First-principles data

## aqueous reaction in which H₂O₂ oxidizes the germanium cluster model GeH(GeH₃)₂-H at its Ge–H bond, oxidation in a single elementary step, 1 molar etchant, 4 more waters included explicitly
LC-ωPBE-D3(BJ)/SMD//B3LYP-D4 results
remark: this method missed its lab check; B3LYP-D4 and ωB97M-V disagree, so the saddle may be misplaced; ωB97M-V's barriers for Ge and SiGe are far above those from measured etch rates
Gibbs energy barrier at 25 °C (largest rise from the reactants or any minimum reached first): 179.3 kJ/mol
log10 of the Eyring rate per bond in s⁻¹ (25 °C, 1 mol/L of etchant): -18.6